First-principles data

DD-PBE0 gives monoclinic HfO₂ [P2₁/c, No. 14] (-1% equibiaxial strain in (010)) a calculated band gap of 6.0 eV. Experimentally, unstrained HfO2 (monoclinic, P21/c) has a band gap of 5.8 eV.
HISS predicts that In4 Mo1 [Im3̄m, No. 229] has a calculated band gap of 0.0 eV.